Calculated properties

V₅Ru₃ in P4/mmm / LDA (remark: doubtful: it includes the strain energy of another functional's geometry) / heat of formation: -0.25 eV per atom
LaHfP₂ in R3̄m / r²SCAN-L / heat of formation: -1.55 eV per atom
ZrSe₂O₆ in P3̄m1 / MACE-MPA-0+D3(BJ) (machine-learned potential) / heat of formation: -1.80 eV per atom; vs measured: ZrSe2O6 (phase not stated): formation enthalpy = -1609.5 kJ/mol (298.15 K, HF solution calorimetry)
Ca₄AgSnN₂ in Amm2 / HSE06 (remark: doubtful: it includes the strain energy of another functional's geometry) / heat of formation: -0.67 eV per atom
Mg₃Pb₃Cu₄In₄ in Cm, Cm ordering, 88% unlike pairs / PET-OMAD-S (machine-learned potential) / heat of formation: 0.05 eV per atom
arsenic(II) sulfide in Fm3̄m / LDA (remark: doubtful: it includes the strain energy of another functional's geometry) / heat of formation: 0.06 eV per atom; vs measured: AsS (realgar (β)): formation enthalpy = -30.9 kJ/mol, or -0.16 eV/atom (298 K)
LuFe₂CoC in P4/mmm / r2SCAN / heat of formation: 0.03 eV per atom
ZrRuFeGe in F4̄3m / RPA@r²SCAN / heat of formation: -0.44 eV per atom
Cu2InAlS2TeSe in P1 / r2SCAN (remark: doubtful: it includes the strain energy of another functional's geometry) / heat of formation: -0.64 eV per atom
CeNF in R3̄m / r2SCAN / heat of formation: -2.83 eV per atom
Cu2CaSiSSe3 in Cm / TPSS (remark: doubtful: it includes the strain energy of another functional's geometry) / heat of formation: -0.71 eV per atom
VCoSi in F-43m / r²SCAN+rVV10 / heat of formation: -0.55 eV per atom
wurtzite zinc(II) sulfide / optB86b-vdW / heat of formation: -0.91 eV per atom; vs measured: ZnS (phase not stated): formation enthalpy = -205.6 kJ/mol (298 K)
ordered Zr₀.₂₅Ti₀.₇₅N in Pm3̄m / r2SCAN / heat of formation: -1.91 eV per atom
In₅GaP₅As in P3m1 / PBEsol+D3 / heat of formation: -0.23 eV per atom
ordered BaS₀.₂₅Se₀.₇₅ in Cmmm / PET-OMAD-S (machine-learned potential) / heat of formation: -2.05 eV per atom
Hf₂Co₃Si in P6₃/mmc / r2SCAN / heat of formation: -0.54 eV per atom
NaMoIn₂F₆ in Fm3̄m / HSE06 / heat of formation: -2.28 eV per atom
C2H4FNS in P-1 / r²SCAN+D3(BJ) / heat of formation: -0.41 eV per atom
Ba3SrPd2O6 in C2 / mBEEF (remark: doubtful: it includes the strain energy of another functional's geometry) / heat of formation: -2.27 eV per atom
Al6TeSe2S3 in P3m1 / rev-vdW-DF2 / heat of formation: -0.77 eV per atom
CdSiCl₆ in R3̄ / mBEEF / heat of formation: -1.11 eV per atom
silicon dioxide in I4₁/amd / LDA (remark: doubtful: it includes the strain energy of another functional's geometry) / heat of formation: -3.08 eV per atom; vs measured: SiO2 (cristobalite): formation enthalpy = -909.5 kJ/mol, or -3.142 eV/atom (298 K, marked uncertain)
BeLi₂SiTe₄ in I4̄2m / PBEsol / heat of formation: -0.42 eV per atom
hafnium(IV) selenide in Pa3̄ / LDA / heat of formation: -1.08 eV per atom
BaHgSb₂ in P4/nmm / MACE-MPA-0 (machine-learned potential) (remark: doubtful: it relaxed to a cell whose proportions differ from the given one's by over 8%) / heat of formation: -0.50 eV per atom
MgGeO3 in P21/m / LDA (remark: doubtful: it includes the strain energy of another functional's geometry) / heat of formation: -2.38 eV per atom; vs measured: MgGeO3 (phase not stated): formation enthalpy = -1208.3 kJ/mol, or -2.5046 eV/atom (298 K)
Ba₂Al₂O₅ in P4/mmm / LDA / heat of formation: -3.11 eV per atom
SnReS4 in Pmma / WC (remark: doubtful: the cells may differ in a second way, such as a distortion that only some of them made, so their differences needn't come from the stated change) / heat of formation: -0.30 eV per atom
InAl₂Ga₂Sb₃As₂ in Cm / OFR2 (remark: doubtful: it includes the strain energy of another functional's geometry) / heat of formation: -0.26 eV per atom
Cu₃Al₅ in C2/m / optPBE-vdW / heat of formation: -0.11 eV per atom
Tl₂GeClBr₅ in I4mm / r2SCAN / heat of formation: -0.93 eV per atom